First-principles data

r²SCAN run on Y2Co2Ga (space group P4/mbm) finished: lattice constant a = 7.046 Å, cell length c = 3.844 Å